Computed values

titanium disilicide (space group Cmcm, no. 63), site-exchange disorder, degree of long-range order η = 0.75, 1 for perfect order, 0 for a random alloy
functional: PBEsol
typical d_NN(Ti–Ti): 2.86 Å
typical distance d(Ti–Si) to the closest Si atom: 2.54 Å
typical d_NN(Si–Si): 2.45 Å

titanium trialuminide (space group I4/mmm, no. 139), randomly located aluminum vacancy defects (V_Al), 12.0 point defects per 100 sites of the D0₂₂ lattice, corresponding to 16% of the aluminum sites
functional: PBEsol
remark: the lattice partly rebuilt itself on relaxing; a cell changed shape, which a film might not allow; not fully relaxed
typical d_NN(Ti–Ti): 2.98 Å
typical distance d(Ti–Al) to the closest Al atom: 2.65 Å
typical d_NN(Al–Al): 2.67 Å

titanium aluminide (space group P4/mmm, no. 123), random substitution of titanium by aluminum, 2.9 defects per 100 lattice sites, i.e. 6% of the Ti sublattice
functional: PBEsol
typical d_NN(Ti–Ti): 2.78 Å
typical distance d(Ti–Al) to the closest Al atom: 2.79 Å
typical d_NN(Al–Al): 2.78 Å